Computed values

Task: estimate the DFT (PBEsol) result for Rh6Ca2B (space group Fm-3m).
Answer: rigidity modulus 71 GPa and Young's modulus 188 GPa

Q: What does r2SCAN+rVV10 give for VBaO3Cl (space group Pnma)?
A: The K0 is 63 GPa.